Formula	Symmetry	Method	ΔE_mix vs. F-43m InSb and F-43m InBi [meV atom⁻¹]
BiIn2Sb	P-4m2	GAM	7.994